(101) face of α-cristobalite (SiO2) bearing 4.9 NH2 groups per square nanometer, reaction N-H* + MoOCl4 → N-MoCl4(OH)*, 1.63 nm² slab cell, gas phase at 10 Pa / transition-state theory on r2SCAN+rVV10 (remark: this method missed its lab check on sticking probabilities; includes a surface proton's move; other bonds change too; the product can fall back, so it assumes a further step that takes 1 s; the saddle may be that of another motion; the slab has a lower form; the surface is metastable, as it has a lower form; with estimated vibrations) / lg(r_net / s⁻¹) per site, competing pathways excluded, T = 150 °C -16.9 / lg(r_net / s⁻¹) per site, competing pathways excluded, T = 250 °C -16.0 / lg(r_net / s⁻¹) per site, competing pathways excluded, T = 350 °C -15.8 / lg(r_net / s⁻¹) per site, competing pathways excluded, T = 450 °C -15.6
clean copper (100) surface, reaction C4H9S* → C4H9* + S* at a full inhibitor layer of butanethiol (bound by BuSH → C4H9S* + ½ H2; 5.9 per nm²), in-plane cell area 1.01 nm² / transition-state theory on optB88-vdW//r2SCAN+rVV10 (remark: r2SCAN+rVV10 missed its lab check on layers' densities and losses; the products may lie far above their lowest places; with estimated vibrations) / log10 of the rate constant of the reverse reaction in s⁻¹ at 250 °C 9.2
TiN(111), with a full layer of O in the places of the next N, and H on one O in three, reaction O-H* + Hf(MeCp)2Me2 → O-Hf(MeCp)Me2* + MeCpH (Hf(MeCp)2Me2 = dimethylbis(methylcyclopentadienyl)hafnium), 1.62 nm² cell, gas at 10 Pa / transition-state theory on rev-vdW-DF2//r2SCAN+rVV10 (remark: this method missed its lab check on sticking probabilities; a higher saddle may lie on the way; an unconfirmed saddle; with estimated vibrations) / log10 of the rate constant from the adsorbed state in s⁻¹ at 250 °C -2.3
amorphous HfO2 film surface with an areal OH density of 6.7/nm², reaction O-H* + InMe3 → O-InMe2* + CH4 (InMe3 = trimethylindium) at a full inhibitor layer of butanethiol (bound by BuSH + OH* → C4H9S* + H2O; 3.3 per nm²), less one molecule per cell,, 1.19 nm² slab cell, gas phase at 10 Pa / transition-state theory on optB88-vdW//r2SCAN+rVV10 (remark: not checked against measurements; one patch of a glass that a learned potential made; with estimated vibrations) / activation energy for reaction out of the adsorbed state from the Arrhenius equation at 250 °C 0.73 eV / log10 of the rate constant from the adsorbed state in s⁻¹ at 250 °C 6.1 / log10 of the rate constant of the reverse reaction in s⁻¹ at 250 °C -4.0 / Ea for desorption of the gaseous product (Arrhenius, 250 °C) 0.11 eV / log10 of the first-order rate constant for desorption of the gaseous product in s⁻¹ at 250 °C 11.8 / log10 γ (γ = reaction probability per collision) at 250 °C -2.5
amorphous Si3N4 surface with 4.3 F atoms and 4.3 NH groups per nm², bis(ethylbenzene)molybdenum adsorbed, in-plane cell area 1.16 nm² / transition-state theory on rev-vdW-DF2//r2SCAN+rVV10 (remark: not checked against measurements; a structure isn't fully relaxed; crowded by its periodic images; one patch of a glass that a learned potential made; the slab has a lower form) / Arrhenius activation energy for molecular desorption (250 °C) 0.71 eV / lg(k_des/s⁻¹), molecular desorption, T = 150 °C 9.4 / lg(k_des/s⁻¹), molecular desorption, T = 250 °C 11.0 / lg(k_des/s⁻¹), molecular desorption, T = 350 °C 12.1 / lg(k_des/s⁻¹), molecular desorption, T = 450 °C 12.9
clean ruthenium (0001) surface, H2O adsorbed on a full inhibitor layer of (diethylamino)trimethylsilane (bound by SiMe3(NEt2) → SiC7H18N* + ½ H2; 1.9 per nm²), in-plane cell area 1.57 nm² / RPBE//r2SCAN+rVV10 (remark: r2SCAN+rVV10 missed its lab check on layers' densities and losses; includes a rearrangement of the surface) / energy change on adsorption of the intact molecule (negative if bound) 0.91 eV
(2×1)-reconstructed Si(100) with each dimer capped by one OH and one H (OH groups all on the same side of the row), reaction O-[C3H9Si]* + MoO2Cl2 → O-MoOCl2(O[C3H9Si])* at a full inhibitor layer of (dimethylamino)trimethylsilane (bound by SiMe3(NMe2) + H* → SiC3H9* + C2H7N; 3.4 per nm²), in-plane cell area 1.18 nm² / optB88-vdW//r2SCAN+rVV10 (remark: not checked against measurements; an electron may have moved between the precursor and the surface) / apparent activation energy relative to the separated reactants 1.92 eV / activation energy Ea referenced to the adsorbed state 2.36 eV
clean tungsten (110) surface, reaction Hf(NMe2)4 → C8H23HfN4* + H* (by C-H scission; Hf(NMe2)4 = tetrakis(dimethylamido)hafnium) at a full inhibitor layer of phenylphosphonic acid (bound by PhPO3H2 → PC6H6O3* + ½ H2; 2.0 per nm²), less one molecule per cell,, 1.48 nm² slab cell, gas phase at 10 Pa / transition-state theory on r2SCAN+rVV10 (remark: not checked against measurements; with estimated vibrations) / activation energy for reaction out of the adsorbed state from the Arrhenius equation at 250 °C 0.31 eV / log10(A / s⁻¹) for the reaction from the adsorbed state at 250 °C 13.1 / log10 of the rate constant from the adsorbed state in s⁻¹ at 250 °C 10.1 / log10 of the rate constant of the reverse reaction in s⁻¹ at 250 °C 6.3 / log10 γ (γ = reaction probability per collision) at 250 °C 0.0